r2SCAN+rVV10 gives EtOH adsorbed on AlN(0001), with OH on three in four of the top Al atoms and H2O on the rest (molecular adsorption, coverage 1.00 nm⁻²) (remark: the slab has an unscreened polarization field; the surface is metastable, as it has a lower form) a shortest hydrogen bond (O-H···O), adsorbate H to acceptor of 1.56 Å and a largest O-H bond length change upon adsorption of 0.048 Å.